First-principles data

According to HSE06 on r2SCAN+rVV10 geometries, Al impurity replacing Hf at the 180° DW on (010) in the polar o-phase (Pca2_1) of HfO$_2$ (with the tetragonal pattern kept and the polar layers in register, at -1% biaxial strain across the polar axis, charge -1, defect at (0, 0, 0) of the non-polar parent's cell, one defect per 53 Å² of wall, wall moving with oxygen staying in its cation tetrahedron) (remark: not checked against measurements; the wall slides freely from some places; uncorrected for its images' field, which can attract the wall) has an overall barrier to wall passage through the defect, lower-barrier direction of 0.465 eV and an overall activation energy for the domain wall to cross the defect, harder direction of 0.466 eV.
At the LDA on r2SCAN+rVV10 geometries level, La in place of Hf paired with a vacancy of O at the 180° domain wall on (100) in polar orthorhombic (Pca21) HfO2 (with the tetragonal pattern reversed and the polar layers in register, charge +1, defect at (0, 0, 0) and (-0.25, -0.25, 0.25) of the non-polar parent's cell, 3-fold O site, one defect per 51 Å² of wall, wall moving with oxygen crossing the cation plane) (remark: not checked against measurements; the wall slides freely from some places; a well on the path isn't counted; uncorrected for its images' field, which can attract the wall) shows an overall barrier to wall passage through the defect, lower-barrier direction of 1.127 eV and an overall activation energy for the domain wall to cross the defect, harder direction of 1.230 eV.
According to r2SCAN+rVV10, a proton bound to O at the head-to-tail 90° domain wall on (101) in tetragonal PbTiO3 (charge +1, defect at (0, 0.5, 0.5) of the non-polar parent's cell, one defect per 89 Å² of wall) (remark: not checked against measurements; the periodic cell distorts the wall's potential step; uncorrected for its images' field, which can attract the wall; a lower bound) has an overall barrier to wall passage through the defect, lower-barrier direction of 0.132 eV and an overall activation energy for the domain wall to cross the defect, harder direction of 0.160 eV.